Q: What does DFT-PBE give for Fe6PtGe in P4/mmm (-1.6% uniaxial strain along [001])?
A: The magnetic moment is 1.82 μB per atom.

Task: estimate the DFT-PBE result for Cs3FeF6 in Fm-3m.
Answer: magnetic moment 0.50 μB per atom

Task: estimate the DFT-PBE result for cubic Fe4As (iron arsenide) in P-43m, cubic.
Answer: magnetic moment 1.79 μB per atom

Q: What does WC give for MnFeTi2O6 in R3 (at 4.5 GPa)?
A: The magnetic moment is 0.10 μB per atom.

Q: What does DFT-r2SCAN give for hexagonal Hf6VSiC4 in P-6m2, hexagonal (on the lattice of Ti6VSiC4) (remark: doubtful)?
A: The magnetic moment is 0.00 μB per atom.

Task: estimate the DFT-PBE result for MgFeCr4O8 in Imm2 (+0.75% uniaxial strain along [100]).
Answer: magnetic moment 0.29 μB per atom

Q: What does DFT-PBEsol give for rhombohedral NiO (nickel oxide) in R-3m, rhombohedral (+1.2% biaxial strain in the (11-20) plane)?
A: The magnetic moment is 0.00 μB per atom.

Task: estimate the PW91 result for rhombohedral IrCo intermetallic in R-3m, rhombohedral (-1.5% biaxial strain in the (0001) plane) (remark: not the ground state).
Answer: magnetic moment 0.71 μB per atom

Task: estimate the DFT (LDA) result for tetragonal CoF2 (cobalt fluoride) in P42/mnm, tetragonal.
Answer: magnetic moment 1.00 μB per atom

Task: estimate the DFT-PBEsol result for monoclinic PtCoSi (platinum cobalt silicide) in Pm, monoclinic.
Answer: magnetic moment 0.22 μB per atom

Q: What does PBE+U give for CuCrPbO4 in C2/m?
A: The magnetic moment is 0.00 μB per atom.

Q: What does DFT-PBEsol give for monoclinic CrHfCN in Pm, monoclinic (on the lattice of CrTiCN)?
A: The magnetic moment is 0.00 μB per atom.

Q: What does DFT-PBEsol give for Co6AsP in C2 (-1.5% biaxial strain in the (010) plane)?
A: The magnetic moment is 0.69 μB per atom.

Task: estimate the DFT-PBE result for rhombohedral AgCrS2 (silver chromium sulfide) in R3m, rhombohedral.
Answer: magnetic moment 0.75 μB per atom

Q: What does HSE03 give for tetragonal Li2MnF6 (lithium manganese fluoride) in P42/mnm, tetragonal?
A: The magnetic moment is 0.33 μB per atom.

Task: estimate the DFT-PBEsol result for BiFeO3 in Pm-3m.
Answer: magnetic moment 0.54 μB per atom
Experimentally, BiFeO3 (perovskite) has a saturation moment per atom of 0.01 μB (in a saturating field, 5 K, weak ferromagnetism of canted antiferromagnet, epitaxial film, SQUID magnetometry).

Task: estimate the DFT (LDA) result for monoclinic Fe4CoPd intermetallic in Pm, monoclinic (on the lattice of Fe4CoNi).
Answer: magnetic moment 1.92 μB per atom

Q: What does DFT (LDA) give for C15 TaCo2 in Fd-3m, cubic?
A: The magnetic moment is 0.09 μB per atom.

Q: What does DFT-PBEsol give for tetragonal MnFeNi6 intermetallic in P4/mmm, tetragonal (-3.6% biaxial strain in the (001) plane, other dimensions held)?
A: The magnetic moment is 1.15 μB per atom.

Task: estimate the PBE+U result for monoclinic CdMnTe2 (cadmium manganese telluride) in Cm, monoclinic (+3% uniaxial strain along [100]).
Answer: magnetic moment 0.00 μB per atom

Q: What does DFT (LDA) give for orthorhombic CoFePt2Ni4 intermetallic in Pmmm, orthorhombic (+1.6% biaxial strain in the (001) plane)?
A: The magnetic moment is 0.94 μB per atom.

Q: What does DFT-PBE give for trigonal MnFe2Ni9 intermetallic in P-3m1, trigonal (+3% biaxial strain in the (0001) plane, other dimensions held)?
A: The magnetic moment is 1.24 μB per atom.

Q: What does vdW-DF-C09 give for hexagonal FeCo intermetallic in P-6m2, hexagonal (on the lattice of TiCo) (remark: doubtful)?
A: The magnetic moment is 2.23 μB per atom.
In the lab, unstrained FeCo (Pm-3m) shows a saturation moment per atom of 2.5 μB (0 K).

Task: estimate the DFT-PBEsol result for L12 Pt3Mn (spins ferromagnetic).
Answer: magnetic moment 1.07 μB per atom
As measured, Pt3Mn (Cu3Au type, Pm-3m) has a saturation moment per atom of 1.01 μB (0 K, ordered state).

Task: estimate the PBE+U result for monoclinic Cu2Fe4V6O17 (copper iron vanadium oxide) in Cm, monoclinic.
Answer: magnetic moment 0.76 μB per atom

Q: What does DFT-PBEsol give for TiRhAl2 in I4/mmm (on the lattice of TiCoAl2)?
A: The magnetic moment is 0.32 μB per atom.

Q: What does DFT-PBEsol give for an atomically thin sheet of FeCrO4 (iron chromium oxide) (-3% uniaxial strain in its plane, at right angles to a shortest lattice vector)?
A: The magnetic moment is 0.66 μB per atom.

Q: What does r2SCAN+rVV10 give for hexagonal MoReSe4 (molybdenum rhenium selenide) in P-6m2, hexagonal?
A: The magnetic moment is 0.17 μB per atom.

Task: estimate the DFT-PBEsol result for orthorhombic Fe3Co5 intermetallic in Pmm2, orthorhombic (+0.8% biaxial strain in the (010) plane) (remark: doubtful).
Answer: magnetic moment 0.89 μB per atom

Q: What does r2SCAN+rVV10 give for tetragonal MnO2 (manganese oxide) in P42nm, tetragonal (at 4 GPa)?
A: The magnetic moment is 0.00 μB per atom.

Q: What does rev-vdW-DF2 give for CrCoCl6 in R3?
A: The magnetic moment is 0.38 μB per atom.

Q: What does DFT-PBEsol give for D03 Fe3Ga in Fm-3m, cubic?
A: The magnetic moment is 1.47 μB per atom.